DFT results

HSE06 on r2SCAN+rVV10 geometries predicts that In,Ta co-doped antipolar orthorhombic Pbca Hf$_{0.5}$Zr$_{0.5}$O$_2$ with 3.12% In and 3.12% Ta on the cation sites (fully relaxed Hf$_{15}$Zr$_{15}$InTaO$_{64}$ supercell, one special quasi-random structure) (remark: not checked against measurements) has a calculated band-gap energy (counting any defect levels) of 5.3 eV.
GGA-PBEsol gives the P21/c monoclinic phase of Hf$_{0.5}$Zr$_{0.5}$O$_2$ with Y dopants at 6.25% of cation sites and charge-neutralizing O vacancies at 1.56% of sites (fully relaxed Hf$_{15}$Zr$_{15}$Y$_2$O$_{63}$ supercell, one special quasi-random structure) (remark: not checked against measurements) a calculated band-gap energy (counting any defect levels) of 3.7 eV.
GGA-PBEsol gives perovskite CaTiO3 with 1 Y for Ti and 1 Ta for Ti in 8 formula units (lowest arrangement found, stress-free, space group P1) (remark: not checked against measurements) a calculated band-gap energy of 2.5 eV.
HSE06 on r2SCAN+rVV10 geometries gives defect-pyrochlore-type SrSnO$_3$ (stress-free, space group Fd-3m) (remark: not checked against measurements; the defect-pyrochlore cell's phonons weren't tested) a calculated band-gap energy of 1.2 eV.
r²SCAN gives layered hexagonal AlN doped with 25 cat% Nd, held flat (fully relaxed Al$_{36}$Nd$_{12}$N$_{48}$ supercell, one special quasi-random structure) (remark: the same calculation in HSE06 missed its lab check; 4f levels left out) a calculated band-gap energy (counting any defect levels) of 1.8 eV.
HSE06 on r2SCAN+rVV10 geometries gives a van der Waals heterostructure of monolayer PtSe$_2$ on polar monolayer Ga$_2$Se$_3$ (α-In$_2$Se$_3$ structure) (PtSe$_2$ (1×1) on the four-coordinate face of the polar monolayer (1×1), the latter strained to match and polarized toward the interface) (remark: not checked against measurements) a calculated band-gap energy of 1.1 eV.
HSE06 on r2SCAN+rVV10 geometries gives wurtzite AlN with 16.7% Mg and 16.7% Ti on the cation sublattice ((0001)-oriented film at +2% biaxial strain, single Al$_{32}$Mg$_8$Ti$_8$N$_{48}$ special quasirandom structure) (remark: this method missed its lab check) a calculated band-gap energy (counting any defect levels) of 2.7 eV.
HSE06 on r2SCAN+rVV10 geometries gives bilayer SnSe$_2$ (antiparallel, AbC AcB stacking) (strain: +2% biaxial, stacking order: bottom → top, anions: uppercase) (remark: not checked against measurements) a calculated band-gap energy of 1.4 eV.
HSE06 on r2SCAN+rVV10 geometries gives Hf$_{0.5}$Zr$_{0.5}$O$_2$ in the monoclinic P21/c structure, Ge content 6.25% of cation sites, uncompensated oxygen-vacancy content 1.56% of oxygen sites (fully relaxed Hf$_{15}$Zr$_{15}$Ge$_2$O$_{63}$ supercell, one special quasi-random structure) (remark: not checked against measurements) a calculated band-gap energy (counting any defect levels) of 3.6 eV.
r2SCAN+rVV10 gives the 180° domain wall on (100) in polar orthorhombic (Pca21) HfO2 (with the tetragonal pattern kept and the polar layers in register, strained across the polar axis by 0% along a and +1.5% along b) (remark: not checked against measurements) a calculated band-gap energy (of a single domain, on the supercell's k-mesh) of 5.0 eV, a calculated band-gap energy (with the walls, on the supercell's k-mesh) of 4.8 eV, an upward shift of the valence band top from its single-domain position of 0.05 eV and a conduction band minimum relative to that of a single domain of -0.13 eV.
HSE06 on r2SCAN+rVV10 geometries predicts that wurtzite GaN with 4.17% Zn and 2.08% Ta on the cation sublattice (no applied stress, one quasirandom Ga$_{45}$Zn$_2$TaN$_{48}$ supercell, lowest-energy route found for polarity inversion of 48 f.u., path unconstrained) has a calculated band-gap energy (at the transition state) of 2.9 eV.
DD-PBE0 on r2SCAN+rVV10 geometries gives the rutile phase of TiO$_2$ ((110) film clamped to the lattice of RuO2, space group Cmm2) (remark: not checked against measurements) a calculated band-gap energy of 3.2 eV.
HSE06 on r2SCAN+rVV10 geometries predicts that polar orthorhombic (Pca21) Hf0.5Zr0.5O2 with Mg on 3.12% of the cation sites and compensating vacancies on 1.56% of the O sites ((001) film at -3% biaxial strain, one quasi-random Zr16Hf15MgO63 cell, uniform polarization reversal with oxygen crossing the cation planes, through Pbcm) has a calculated band-gap energy (at the transition state) of 5.3 eV.
HSE06 on r2SCAN+rVV10 geometries predicts that polar orthorhombic (Pca21) HfO$_2$ with Ce on 6.25% of the cation sites ((001) film, ε$_{xx}$ = ε$_{yy}$ = -3%, single SQS cell (Hf$_{30}$Ce$_2$O$_{64}$), lowest unconstrained switching pathway found, 32 f.u. switched) has a calculated band-gap energy (at the transition state) of 4.1 eV.
HSE06 on r2SCAN+rVV10 geometries predicts that zinc blende AlN with Ca on 8.33% of the cation sites and Zr on 8.33% of the cation sites (stress-free, one quasi-random Al40Ca4Zr4N48 cell) (remark: this method missed its lab check) has a calculated band-gap energy (counting any defect levels) of 3.0 eV.
HSE06 on r2SCAN+rVV10 geometries predicts that perovskite BaSnO3 ((110) film at +2% biaxial strain, space group Cmmm) (remark: not checked against measurements) has a calculated band-gap energy of 2.2 eV.
HSE predicts that monoclinic Hf$_{0.5}$Zr$_{0.5}$O$_2$, space group P21/c, with Ge substituted on 9.38% of the cation sublattice (fully relaxed Zr$_{15}$Hf$_{14}$Ge$_3$O$_{64}$ supercell, one special quasi-random structure) (remark: not checked against measurements) has a calculated band-gap energy (counting any defect levels) of 5.5 eV.
r2SCAN+rVV10 predicts that polar orthorhombic (Pca21) HfO2 with Al on 6.25% of the cation sites, compensating vacancies on 1.56% of the O sites and uncompensated vacancies on 1.56% of the O sites (stress-free, one quasi-random Hf30Al2O62 cell) (remark: not checked against measurements) has a calculated band-gap energy (counting any defect levels) of 1.8 eV.
HSE06 on r2SCAN+rVV10 geometries gives ZrO$_2$ with the monoclinic P21/c crystal structure (on a (011) polar-phase template at 0% epitaxial strain, each phase in its own minimum-energy orientation) (remark: not checked against measurements) a calculated band-gap energy of 5.5 eV.
HSE06 on r2SCAN+rVV10 geometries gives strontium-doped ZrO$_2$, antipolar orthorhombic phase (Pbca), 9.38% of cation sites doped, 4.69% of oxygen sites vacant as compensation (fully relaxed Zr$_{29}$Sr$_3$O$_{61}$ supercell, one special quasi-random structure) (remark: not checked against measurements) a calculated band-gap energy (counting any defect levels) of 5.3 eV.
HSE06 on r2SCAN+rVV10 geometries predicts that Pb-doped, O-deficient anatase TiO$_2$ (1 Pb_Ti + 1 V_O in 12 f.u.) (minimum-energy configuration among those examined, symmetry P1, at zero applied stress) (remark: not checked against measurements; the anatase cell is partly reconstructed) has a calculated band-gap energy of 4.0 eV.
HSE gives polar orthorhombic (Pca21) ZrO$_2$ with Mg on 3.12% of the cation sites and Mo on 3.12% of the cation sites (fully relaxed Zr$_{30}$MgMoO$_{64}$ supercell, one special quasi-random structure) (remark: not checked against measurements) a calculated band-gap energy (counting any defect levels) of 3.4 eV.
HSE06 on r2SCAN+rVV10 geometries gives Sc,Ta co-doped antipolar orthorhombic Pbca HfO$_2$ with 3.12% Sc and 3.12% Ta on the cation sites (fully relaxed Hf$_{30}$ScTaO$_{64}$ supercell, one special quasi-random structure) (remark: not checked against measurements) a calculated band-gap energy (counting any defect levels) of 5.4 eV.
DFT-LDA gives monoclinic HfO$_2$, space group P21/c, with Ti substituted on 37.5% of the cation sublattice (fully relaxed Hf$_{20}$Ti$_{12}$O$_{64}$ supercell, one special quasi-random structure) (remark: not checked against measurements) a calculated band-gap energy (counting any defect levels) of 2.6 eV.
r2SCAN+rVV10 gives rutile TiO$_2$ with 4 Ti replaced by Al and 4 by Sb in a supercell of 8 formula units (most stable of the configurations tested, unstressed P$\bar{4}$21m structure) (remark: not checked against measurements) a calculated band-gap energy of 2.5 eV.
HSE06 on r2SCAN+rVV10 geometries gives oxygen-deficient ferroelectric o-phase HfO$_2$ (Pca2_1), uncompensated, O-site vacancy fraction 3.12% ((111) film at -2% biaxial strain, Hf32O62 cell, lowest unconstrained path found for polarization reversal in 32 formula units) a calculated band-gap energy (at the transition state) of 2.3 eV.
HSE06 on r2SCAN+rVV10 geometries predicts that aluminum-doped ZrO$_2$ in the polar Pca2_1 phase, Al on 6.25% of cation sites with compensating V_O on 1.56% of O sites (Zr$_{30}$Al$_2$O$_{63}$ SQS (one configuration), (001) film strained biaxially by -2%, collective polarization reversal, anions crossing the cation planes, Pbcm-mediated) has a calculated band-gap energy (at the transition state) of 4.9 eV.
r2SCAN+rVV10 gives polar orthorhombic (Pca21) ZrO$_2$ with Y on 9.38% of the cation sites and V on 9.38% of the cation sites (fully relaxed Zr$_{26}$Y$_3$V$_3$O$_{64}$ supercell, one special quasi-random structure) (remark: not checked against measurements; the polar phase is strongly distorted) a calculated band-gap energy (counting any defect levels) of 2.4 eV.
HSE06 on r2SCAN+rVV10 geometries gives zinc blende GaN with Sc on 20.8% of the cation sites (stress-free, one quasi-random Ga38Sc10N48 cell) (remark: this method missed its lab check) a calculated band-gap energy (counting any defect levels) of 3.6 eV.
DFT-LDA gives Al-doped, O-deficient tetragonal HfO$_2$ (P42/nmc) with Al on 18.8% of cation sites and compensating vacancies on 4.69% of O sites (fully relaxed Hf$_{26}$Al$_6$O$_{61}$ supercell, one special quasi-random structure) (remark: not checked against measurements; the tetragonal cell is distorted, and is tetragonal only on average) a calculated band-gap energy (counting any defect levels) of 4.0 eV.
HSE gives monoclinic P21/c Hf$_{0.5}$Zr$_{0.5}$O$_2$ co-doped with Gd (12.5%) and Nb (12.5%) on the cation sublattice (fully relaxed Hf$_{12}$Zr$_{12}$Gd$_4$Nb$_4$O$_{64}$ supercell, one special quasi-random structure) (remark: not checked against measurements; 4f levels left out) a calculated band-gap energy (counting any defect levels) of 4.5 eV.
GGA-PBEsol gives Sc-doped wurtzite GaN with Sc on 33.3% of cation sites ((0001)-oriented film at -2% biaxial strain, single Ga$_{32}$Sc$_{16}$N$_{48}$ special quasirandom structure) (remark: the same calculation in HSE06 missed its lab check) a calculated band-gap energy (counting any defect levels) of 2.7 eV.